DFT results

Formula & Case & Functional & Highest filled level relative to the vacuum (on the atom's side) [eV] & Lowest empty level relative to the vacuum (on the atom's side) [eV] \\
\hline
one scandium atom on free-standing monolayer 1H-MoSe$_2$ with a vacancy of one molybdenum and all its six selenium neighbours & adsorption minimum, periodically repeated 74-atom sheet & HSE06+rVV10 on r2SCAN+rVV10 geometries & -5.53 & -4.82 \\